First-principles data

Within r²SCAN, Li₄Ca₃Si₂N₆ in #15 is found to have a shear modulus μ of 83 GPa and a Young's modulus of 195 GPa.
Within r²SCAN, the Ba₄Nb₂O₉(112̄0) surface in #150 is found to have an E_surf of 0.8 J/m^2.
the KNiPtGe₂(001) surface in #22 (slab: large) was studied in r²SCAN, where its DFT-r2SCAN adsorption energy of atomic hydrogen equals 0.11 eV, its *CO adsorption energy ΔE from r2SCAN equals -0.69 eV and its ΔE(H*) − ΔE(CO*) computed with r2SCAN equals 0.80 eV.
Within r²SCAN, Ca₂BiBr in #141 is found to have a D_calc of 4.71 g/cc, an energy above the convex hull of competing phases of 29 meV per atom and a cohesive energy of 3.47 eV/atom.
Within HSEsol, Ba₇Bi₈TeCl₄₀ in #3 is found to have a V/N of 34 Å³/atom.
Within r2SCAN+rVV10, PbI₂ in #66 is found to have a net magnetic moment μ of 0.0 μB per atom.
KNi3Si6 in P-3m1 was studied in r2SCAN+rVV10, where its heat of formation equals -0.3 eV/atom.
Within r²SCAN, La7Al4B36 in I4/mmm is found to have a V/N of 11 Å³/atom.